[r2SCAN meta-GGA] Ba5Al6 [P-6m2]: elastic stiffness constant C33 = 54.55 GPa, elastic stiffness constant C44 = 14.74 GPa, Poisson's ratio (Voigt–Reuss–Hill average) = 0.240, longitudinal wave speed cL in a polycrystal = 3.667 km/s, aggregate shear-wave velocity VS = 2.145 km/s, θD^el = 221.6 K
[r2SCAN meta-GGA] GeCO4 [I-4]: elastic stiffness constant C33 = 110.0 GPa, elastic stiffness constant C44 = 52.43 GPa, Poisson's ratio (Voigt–Reuss–Hill average) = 0.245, longitudinal wave speed cL in a polycrystal = 5.659 km/s, aggregate shear-wave velocity VS = 3.287 km/s, θD^el = 488.4 K